Simulation summary

| formula | space group | theory | result |
|---|---|---|---|
| NiPt₂O₆ | P3̄1m, trigonal | r2SCAN+U | local magnetic moment on Ni 1.74 μ_B; local magnetic moment on Pt 0.25 μ_B; local magnetic moment on O 0.25 μ_B |
| HfTiNi4Al2 | P4/mmm | r²SCAN | second-order elastic constant C11 288 GPa; second-order elastic constant C12 95.9 GPa; second-order elastic constant C13 147 GPa; second-order elastic constant C33 240 GPa; second-order elastic constant C44 81.8 GPa; second-order elastic constant C66 49.2 GPa |
| CsInCl₂ | C2/m, monoclinic | r2SCAN+rVV10 | occupied Cl 3p band centre relative to the VBM -2.69 eV |
| TlSmSnBr6 | P312 | r2SCAN+rVV10 | Sm–Br nearest-neighbor distance 2.86 angstrom; Sn–Br nearest-neighbor distance 2.96 angstrom; Tl–Br nearest-neighbor distance 3.27 angstrom |
| MnNpTiO₆ | P3̄1c, trigonal | r2SCAN+U | E_above_hull 84 meV/atom; calculated density 6.54 g/cm^3; SOC-corrected formation energy -2.940 eV per atom |
| Sr₂PbV₂O₈ | R3m, rhombohedral | r2SCAN + spin-orbit coupling | hole-band spin splitting 8 meV; conduction-band spin splitting 290 meV |
| RbAgCeCl₆ | P3̄1c, trigonal | r2SCAN+rVV10 shifted to the HSE06 gap | refractive index extrapolated to infinite wavelength 1.82; electronic contribution to the dielectric constant 3.31; refractive index n (λ = 589 nm) 2.23; Δn (long-wavelength limit) 0.116; birefringence at 589 nm 0.556; lowest photon energy with direct absorption coefficient α_dir ≥ 1 μm⁻¹ 2.20 eV |
| CuAuZn4 | C2/m | r²SCAN | spectral reflectance R(λ) at 450 nm 70 %; spectral reflectance R(λ) at 550 nm 76 %; spectral reflectance R(λ) at 633 nm 77 %; spectral reflectance R(λ) at 650 nm 77 % |
| BiNi2BP2O10 | P21/m | r2SCAN+U | second-order elastic constant C46 24.7 GPa |
| Sn₅SbTe₄ | I4/m, tetragonal | r2SCAN+rVV10 | Sn 5s orbital occupancy per atom 1.8; occupied Sn 5s band centre relative to EF -6.35 eV; Sn 5p orbital occupancy per atom 2.1; Sb 5s orbital occupancy per atom 1.6; occupied Sb 5s band centre relative to EF -9.18 eV; Sb 5p orbital occupancy per atom 3.4 |
| Sr₂Ge₂Bi | Cmmm, orthorhombic | r2SCAN+rVV10 | position of the reflectivity dip 670 nm; dip reflectance 35 % |
| CuV₃(PO₄)₆ | R3, rhombohedral | r2SCAN shifted to the HSE06 gap | calculated offset of the absorption onset above the band gap 0.01 eV; lowest photon energy with direct absorption coefficient α_dir ≥ 10 μm⁻¹ 2.58 eV; α at 589 nm (direct transitions only) 0.00 per μm; ideal solar cell efficiency η (thickness L = 0.5 μm, direct absorption) 11.6 % |